At the r2SCAN level, calcium copper sulfide (CaCu₂S₂) (P-3m1) shows a static dielectric constant of 12.